Computed values

[SCAN] Ti3CoPt2Si3 (#156): computed band gap = 0.00 eV
[SevenNet-l3i5 (machine-learned potential)] HgF (#186) (remark: doubtful: it includes the strain energy of another functional's geometry): energy relative to the I4/mmm phase = 277.9 meV/atom
[PBEsol] CoMn (P3m1), +1.2% biaxial strain in the (10-10) plane: total magnetic moment per atom = 0.63 μB per atom
[PBEsol] Ni2AlB2 (#65): K_0 = 210 GPa